Simulation summary

Nb$_3$MoRu$_2$ (P4/mmm), (110) surface, film 9.0 angstroms in thickness by rev-vdW-DF2 (remark: doubtful) -> electronic DOS in a window of about ±0.2 eV centered on the Fermi energy 0.882 states/eV per atom
Hf$_5$Si$_4$ (P$\bar{3}$1m), O$_{\mathrm{i}}^{0}$, supercell size: 54 atoms, chemical potential limit: Si-rich by r2SCAN (remark: doubtful) -> E$_{form}$ -2.40 eV